C₉H₁₀Br₂N₂O₃ (space group P1̄, no. 2)
functional: r2SCAN+rVV10
V/N: 10.9 Å3/atom

ZnNiSc₂ (space group P4/mmm, no. 123)
functional: r2SCAN
V/N: 17.0 Å3/atom